Computed values

| Formula | Symmetry | Case | Functional | Electron band mass [m_e] |
|---|---|---|---|---|
| TaNbBi₂O₁₀ | Pm, monoclinic | on the lattice of TaNbV2O10 | PBEsol | 0.60 |